[DFT (PBEsol)] Mg4Ag3 (space group I4/mmm), (100) slab, d_slab = 6.6 Å: density of states within about 0.2 eV of the Fermi energy = 0.284 states/eV per atom